{"compound": "SiGe (F-43m) with O on 3.12% of the Ge sites (7.3×10²⁰ cm⁻³)", "system": "ordered alloy, periodic array of neutral dopants, at the undoped r2SCAN lattice, site symmetry mm2", "method": "r2SCAN", "remark": "not checked against measurements", "mean NN distance dNN of O [angstrom]": 2.395, "shortest nearest-neighbour bond length at the oxygen atom [angstrom]": 1.685, "maximum O–ligand bond length [angstrom]": 3.105, "magnitude of the O off-centring from the lattice site [angstrom]": 1.15, "average first-shell distance around the replaced atom in the undoped lattice [angstrom]": 2.402, "mean stress-free linear lattice strain [%]": -0.333}
{"compound": "AlN (P63mc) with O on 1.39% of the N sites (6.7×10²⁰ cm⁻³)", "system": "periodic array of neutral dopants, at the undoped r2SCAN lattice, site symmetry 3m", "method": "r2SCAN", "remark": "not checked against measurements", "mean NN distance dNN of O [angstrom]": 1.948, "shortest nearest-neighbour bond length at the oxygen atom [angstrom]": 1.948, "maximum O–ligand bond length [angstrom]": 1.949, "magnitude of the O off-centring from the lattice site [angstrom]": 0.03, "average first-shell distance around the replaced atom in the undoped lattice [angstrom]": 1.891}
{"compound": "O-doped AlP (F-43m, 7.6×10²⁰ cm⁻³, 3.12% of P sites substituted)", "system": "ordered neutral dopants, r2SCAN lattice parameters of the pristine host, site symmetry 3m", "method": "r2SCAN", "remark": "not checked against measurements", "mean NN distance dNN of O [angstrom]": 2.225, "shortest nearest-neighbour bond length at the oxygen atom [angstrom]": 1.909, "maximum O–ligand bond length [angstrom]": 3.173, "magnitude of the O off-centring from the lattice site [angstrom]": 0.66, "supercell magnetic moment per dopant atom [Bohr magnetons]": 1, "average first-shell distance around the replaced atom in the undoped lattice [angstrom]": 2.372}
{"compound": "O-doped BP (F-43m, 6.7×10²⁰ cm⁻³, 1.56% of P sites substituted)", "system": "ordered neutral dopants, r2SCAN lattice parameters of the pristine host, site symmetry 3m", "method": "r2SCAN", "remark": "not checked against measurements", "mean NN distance dNN of O [angstrom]": 1.913, "shortest nearest-neighbour bond length at the oxygen atom [angstrom]": 1.654, "maximum O–ligand bond length [angstrom]": 2.688, "magnitude of the O off-centring from the lattice site [angstrom]": 0.44, "supercell magnetic moment per dopant atom [Bohr magnetons]": 1, "average first-shell distance around the replaced atom in the undoped lattice [angstrom]": 1.964}